DFT-r2SCAN gives S on O's site next to interstitial F in monoclinic HfO2 [P21/c] (remark: S_O–F_i(+3) can rearrange into a lower defect; S_O–F_i can rearrange into a lower defect; the host may rearrange around S_O–F_i(+3)) a transition level above valence band (+3/+2) of 0.61 eV. DD-RSH-CAM gives Mg_{Al} in tetragonal Al2BiSb [I-42d, #122] a transition level above valence band (0/-1) of 0.03 eV and a transition level below conduction band (0/-1) of 1.32 eV.